Computed values

According to LDA, MoZrSi2 (Pmc21, #26) has a formation energy of -0.56 eV per atom.

At the r2SCAN level, AlSiCN (P3m1, #156) (under 4 GPa) shows a lowest ω_opt(Γ) (< 0 if imaginary) of 258.3 1/cm, a mean phonon thermal conductivity κ_ph at a temperature of 300 K of 341.9 W/m·K, a κ_L (⊥ c, 300 K) of 380.3 W/m·K, a κ_L,c(300 K) of 265.2 W/m·K and a directionally averaged lattice thermal conductivity at 300 K without isotope scattering of 353.7 W/m·K.